Calculated properties

Crystal; Symmetry; System; Functional; Remark; Result
zincblende Si0.5Ge0.5; F-43m, No. 216; (Sn_Ge + H_i) complex, an ordered alloy, charge 0, spin 1/2, about C3v symmetry, nucleus: H with 1 Si at 1.56 Å, part of the defect, 4.41 Å from the atom with the most spin; r2SCAN on HSE06 geometries; "this charge is never the stable one; sensitive to the k-mesh; rough, as it's sensitive to the k-mesh"; "¹H isotropic hyperfine coupling constant 97.0 MHz; axial component b of the ¹H hyperfine tensor (with A∥ = a + 2b) 0.06 MHz"
reaction RuCp2* → Ru(Cp)* + (Cp)* on Al-terminated RuAl(100) precovered with 14.9 Al per nm²; -; 1.61 nm² cell; rev-vdW-DF2; "this method missed its lab check on clean surfaces' barriers; the layer is metastable; DFT didn't follow the whole path"; "Ea from the adsorbed reactant 0.11 eV; transition-state energy relative to the gas-phase reactant -0.57 eV"
alpha-quartz SiO2; P3221; Sn on Si's site next to Zr on Si's site, charge +1, spin 1/2, about C1 symmetry, nucleus: O with 1 Sn at 2.01 Å and 1 Zr at 2.33 Å, with the most spin; DD-PBE0 on HSE06 geometries; -; "¹⁷O isotropic hyperfine coupling constant -55.8 MHz; anisotropic ¹⁷O hyperfine coupling constant b (A∥ = a + 2b) -138 MHz; ¹⁷O quadrupole coupling constant -14.5 MHz; integrated spin magnetization in the atom's Voronoi volume 0.968 electrons"
reaction Pt(CH3)3Cp(g) + 8 (CH3)2NNH2(g) → Pt(s) + 8 CH3NCH2(g) + 8 HCN(g) + 15 H2(g); -; -; optB88-vdW//rev-vdW-DF2; this method missed its lab check, putting depositions too far uphill; "ΔE_elec of reaction 12.84 eV; free energy change of the reaction at 200 °C, 1 bar of each gas -6.14 eV; free energy change of the reaction at 300 °C, 1 bar of each gas -9.23 eV; free energy change of the reaction at 400 °C, 1 bar of each gas -12.37 eV"
an extra Ti atom in organosilicate glass (SiCOH) with one methyl group to each Si; -; charge +2, mean over cells' lowest sites; r²SCAN; the glass is a bond-switching model; "net atomic charge of Ti from Bader analysis 1.61 e; total spin moment of the cell 2 Bohr magnetons"
a-InGaZnO (In:Ga:Zn = 1:4:1); -; "Ga atom (bonded to 5 O; to 4 O without the defect; 2.47 Å from the defect) at interstitial H (charge -1; as a hydroxyl; nearest metals Ga at 2.5 Å, Zn at 2.5 Å, Ga at 2.5 Å, Ga at 2.5 Å and Ga at 2.7 Å)"; r²SCAN; "not checked against measurements; a learned potential made the glass; metals trap two of the electrons, and in HSE06 such forms are almost never as stable as charge +1; includes a lasting rearrangement of the glass; without the cell's charged background, about 0.2 eV higher per unit of positive charge; with the core hole its sign may differ"; "initial-state ΔBE(Ga 1s) vs. the Ga mean in the defect-free film 0.09 eV; initial-state gallium 1s core-electron binding energy minus that of the same atom without the defect -0.38 eV"
monoclinic ZrO2; P21/c, No. 14; Ru_Zr center, charge +2, spin 1, about C1 symmetry, nucleus: O with 1 Ru at 2.03 Å and 3 Zr at 2.23 to 2.40 Å, 2.03 Å from the atom with the most spin; r2SCAN on HSE06 geometries; the ground state is unsure; "¹⁷O quadrupole coupling constant -5.63 MHz; integrated spin magnetization in the atom's Voronoi volume 0.090 electrons"
VC; Fm-3m, No. 225; in tension along [100], other stresses relaxed; r²SCAN; -; "stored elastic energy at 1% elongation 1.6 meV atom⁻¹; stored elastic energy at 2.5% elongation 9.6 meV atom⁻¹"
diamond(100)-(2×1), with one H on each dimer atom; -; etch step (*C)2(*CH)CH + F(g) → (*C)2(*CH)C• + HF(g) (F• taking H), 1.01 nm² cell; RPBE//r2SCAN+rVV10; not checked against measurements; energy change of reaction, separated reactants to products after desorption -1.53 eV
non-crystalline In-Zn oxide of metal composition In:Zn = 2:1; -; "Zn atom (bonded to 4 O; 3.65 Å from the defect) at an O vacancy (charge 0; the missing O was bonded to 3 In; nearest metals In at 1.3 Å, In at 1.7 Å, In at 3.4 Å, Zn at 3.5 Å and In at 3.5 Å)"; r²SCAN; "not checked against measurements; a learned potential made the glass; the structure isn't a minimum in HSE06; it may ionize in a larger cell; includes a lasting rearrangement of the glass; with the core hole its sign may differ"; "initial-state ΔBE(Zn 1s) vs. the Zn mean in the defect-free film 0.07 eV; initial-state zinc 1s core-electron binding energy minus that of the same atom without the defect -0.24 eV"
non-crystalline As2Se3; -; reaction As-Se + HF → As-F + H-Se of one molecule with one As-Se bond, at one 2.4 Å bond picked as typical, with the attacked As bonded to 3 Se, and the leaving Se to 2 As at an angle of 106° to the bond; PBE0-D3(BJ) on r2SCAN+rVV10 geometries; "barely checked against measurements; a learned potential made the glass; probably about 0.2 eV too low, to judge by coupled cluster on molecules; the highest of 2 saddles; a higher saddle may lie on the way"; "E(TS) − E(free molecule) − E(empty glass) 1.14 eV; reaction barrier measured from the molecule's most stable state beside the bond 1.39 eV"
SiHCH3* fragmentation step giving CH3* + SiH* on a Ti5Si3(0001) slab with an Si/Ti mixed termination; -; -; harmonic transition-state theory on optB88-vdW//rev-vdW-DF2; "the same calculation in rev-vdW-DF2 missed its lab check on barriers; the program warned about an electronic state; the barrier may be too low, as DFT didn't follow the whole path"; "log10 of the forward rate constant in s⁻¹ at 200 °C 3.3; log10 of the forward rate constant in s⁻¹ at 300 °C 5.2; log10 of the forward rate constant in s⁻¹ at 400 °C 6.5; log10 of the backward rate constant in site⁻¹ s⁻¹ at 300 °C and unit coverages 1.0"
OH adsorbate on fluorinated hexagonal La2O3(0001), σ(F) = 15.0 nm⁻²; -; coverage 0.83 per nm², intact; r2SCAN+rVV10; "one of several forms of this termination; the surface is metastable, as it has a lower form; a bond of the surface opens"; "deformation energy of the surface 2.61 eV; energy cost of distorting the adsorbate from its free geometry to its adsorbed geometry 0.01 eV; ΔE_int of the deformed adsorbate and slab -4.26 eV; nonlocal dispersion contribution to the adsorption energy -0.08 eV; ZPE change on adsorption 0.13 eV; top harmonic vibrational wavenumber of the adsorbate 3812 cm-1"
adlayer of atomic Al on Al/Cu-terminated θ-CuAl2(101); -; 1.41 nm² cell; optB88-vdW//rev-vdW-DF2; "not checked against measurements; lies above a mixture of thinner and denser layers in rev-vdW-DF2"; "mean formation energy per adsorbate under Al-rich conditions (μ_Al of the bulk solid) at 6.4 nm⁻² -0.04 eV; mean formation energy per adsorbate under Al-rich conditions (μ_Al of the bulk solid) at 8.5 nm⁻² -0.05 eV; mean formation energy per adsorbate under Al-rich conditions (μ_Al of the bulk solid) at 10.7 nm⁻² -0.07 eV"
adsorbate-free TiN(100); -; ordered monolayer of the thiol C11H25NS (R-SH → RS* + ½ H2, R = 11-aminoundecyl), 3.2 molecules per nm², 2 per cell; rev-vdW-DF2; "this kind of calculation missed its lab check; such changes were mostly too negative"; work function shift relative to the uncoated surface -0.15 eV
gaseous AgCl(N2); -; name: chloro(dinitrogen)silver; binary-encounter-Bethe (BEB) theory on G0W0 levels//ωB97X-D3(BJ); not checked against measurements; "Maxwellian-averaged ionization rate coefficient at an electron temperature of 2 eV 4e-16 m³/s; Maxwellian-averaged ionization rate coefficient at an electron temperature of 3 eV 3e-15 m³/s; Maxwellian-averaged ionization rate coefficient at an electron temperature of 5 eV 1.8e-14 m³/s; Maxwellian-averaged ionization rate coefficient at an electron temperature of 10 eV 8.8e-14 m³/s"
hydrogen interstitial (H_i) in a-In-Ga-Zn-O with In:Ga:Zn = 3:1:2; -; 168-atom sample no. 2, Fermi level at the conduction band minimum, against ½H2; HSE06 (relaxed in HSE06); "a learned potential made the glass; the activation energy is too high, to judge by measurements"; E_f + Em (lowest formation energy, long-range migration barrier), q = +1 0.10 eV
(-111)-oriented monoclinic HfO2 after surface hydroxylation (2.3 × 10¹⁴ terminal and 2.3 × 10¹⁴ bridging OH groups/cm²); -; "surface O atom (bonded to 3 Hf, and to Hf of the adsorbate; 1.1 Å below the adsorbate-free surface's top heavy atom) beside intact adsorbed Hf(OtBu)4, coverage 0.57 per nm²"; r2SCAN ΔSCF on r2SCAN+rVV10 geometries; its lab check passed, but had no case like this; "binding energy Eb of the oxygen 1s level with respect to the vacuum level of the surface without adsorbates (calibrated to one measured line) 535.11 eV; O 1s chemical shift referenced to the substrate's own O 1s line -0.09 eV; initial-state component of the O 1s binding energy shift with respect to the substrate line -0.11 eV; O 1s core-level shift from the substrate line (final-state part only) 0.02 eV"
non-crystalline In-Zn oxide of metal composition In:Zn = 1:2; -; "Zn atom (bonded to 4 O; 3.45 Å from the defect) at an O vacancy (charge 0; the missing O was bonded to 1 In and 3 Zn; nearest metals Zn at 1.6 Å, In at 1.6 Å, Zn at 2.2 Å, Zn at 2.8 Å and In at 3.3 Å)"; r²SCAN; "such values missed their lab check; a learned potential made the glass; it may ionize in a larger cell; the sign means little, as η is near 1"; "⁶⁷Zn quadrupole coupling constant (C_Q) -9.9 MHz; quadrupole asymmetry parameter η 0.92"
cubic Y2O3; -; (Zr_Y + H_i) complex, charge -1, C1 symmetry, local vibrational mode: the 2nd highest of 3; r²SCAN; -; "harmonic frequency shift on replacing the defect's hydrogen with deuterium -313.9 cm-1; harmonic H/D frequency ratio with the defect's H replaced by D 1.392"
zincblende BN; -; sulfur hopping between interstitial positions, path: the lowest for long-range travel, charge +2; GGA-PBEsol; "a change of spin could lower the barrier; not checked against measurements"; activation energy for migration 4.45 eV
α-Al2O3; R-3c; Ga on Al's site next to Zr on Al's site, charge 0, spin 1/2, about C1 symmetry, nucleus: Ga with 6 O at 1.89 to 2.08 Å, part of the defect, 2.85 Å from the atom with the most spin; PBEsol on HSE06 geometries; "this charge is never the stable one; the isotropic part lacks core polarization"; "A_iso(⁶⁹Ga) -7.34 MHz; axial hyperfine coupling constant b of ⁶⁹Ga (with A∥ = a + 2b) 1.24 MHz"
antiparallel two-layer stack with PtS2 below, MgCl2 above and atomic planes ordered AbC AcB from the bottom up; -; sites lettered from the bottom, anions in capitals, strained to a common lattice; HSE06 on r2SCAN+rVV10 geometries; not checked against measurements; calculated band gap Eg 2.61 eV
wurtzite GaN; -; (Mg_Ga + Mg_Ga) complex, in its lowest form at each charge; HSE; not checked against measurements; "shift of the defect formation energy on -1.5% hydrostatic volume change, q = -1, Fermi level pinned at the valence band maximum 126 meV; shift of the defect formation energy on +1.5% hydrostatic volume change, q = -1, Fermi level pinned at the valence band maximum -129 meV; change in defect formation energy at -2% biaxial strain in the (001) plane for charge state -1, with the Fermi level at the VBM 252 meV; change in defect formation energy at +2% biaxial strain in the (001) plane for charge state -1, with the Fermi level at the VBM -479 meV; change in defect formation energy at -1% strain under uniaxial stress along [100] for charge state -1, most favorable orientation, Fermi level at the VBM 8 meV; change in defect formation energy at +1% strain under uniaxial stress along [100] for charge state -1, most favorable orientation, Fermi level at the VBM -96 meV"